First-principles data

Calculations on Ge4Sn4SeS3Te4 (space group Pm) with PBE0 (remark: doubtful: it includes the strain energy of another functional's geometry) yield an excess enthalpy over a mechanical mixture of R3m GeSnSTe and R3m GeSnSeTe of -0.568 meV per atom.